First-principles data

r²SCAN predicts that S27Sb10Se63 glass (remark: a learned potential made the glass) has an ε(0) of 10.4. r²SCAN predicts that amorphous Al87Ti13 oxide (remark: a learned potential made the glass) has an ε(0) of 9.86. r2SCAN+rVV10 predicts that amorphous Si50Ge10Se40 (remark: a learned potential made the glass) has a mass density of 3.464 g/cc, a modulus of elasticity of 44.5 GPa, an average coordination number of 3.19, an average bond distance of 2.349 Å and an energy of formation of -0.118 eV/atom. r2SCAN with HSE06's shift gives Ga24Sb25Te51 glass (remark: a learned potential made the glass; this method failed a lab check: Tauc gap, between like materials) a computed optical band gap E_g from the Tauc plot of 0.596 eV. r2SCAN+rVV10 gives amorphous Si72Ca17Y11 oxynitride with 33% N (remark: a learned potential made the glass) a mass density of 2.994 g/cc, a modulus of elasticity of 107 GPa, an average coordination number of the cations of 4.60, an average bond distance of 1.951 Å and an energy of formation of -2.47 eV/atom. a learned potential gives Sb9Se19.9Si8Te63.1 glass a mass density of 5.223 g/cc, an atom density of 28.74 atoms/nm³ and an average coordination number of 2.554. r2SCAN+rVV10 predicts that Hf0.55Ti0.45O2 glass (remark: a learned potential made the glass) has a mass density of 7.104 g/cc, a modulus of elasticity of 130 GPa, an average coordination number of the cations of 6.01, an average bond distance of 2.032 Å and an energy of formation of -3.54 eV/atom. r2SCAN+rVV10 gives amorphous Si70N30 at 2.607 g/cm³ (remark: a learned potential made the glass) a modulus of elasticity of 158 GPa, an average coordination number of 3.69, an average bond distance of 2.067 Å, an energy of formation of -0.374 eV/atom and a P of -0.53 GPa. r2SCAN+rVV10 gives Si0.61Al0.31Ti0.08O1.845 glass (remark: a learned potential made the glass) a mass density of 2.546 g/cc, a modulus of elasticity of 76.2 GPa, an average coordination number of the cations of 4.08, an average bond distance of 1.687 Å and an energy of formation of -3.02 eV/atom. r2SCAN with HSE06's shift gives amorphous Hf91La9 oxynitride with 10% N (remark: a learned potential made the glass) a computed optical band gap E_g from the Tauc plot of 4.27 eV and a n (λ = 633 nm) of 2.159. r²SCAN predicts that amorphous In44Sn29Hf27 oxide (remark: a learned potential made the glass) has an ε(0) of 18.4. r2SCAN+rVV10 predicts that amorphous Zr79Y21 oxide (remark: a learned potential made the glass) has a mass density of 5.377 g/cc, a modulus of elasticity of 129 GPa, an average coordination number of the cations of 6.47, an average bond distance of 2.168 Å and an energy of formation of -3.70 eV/atom.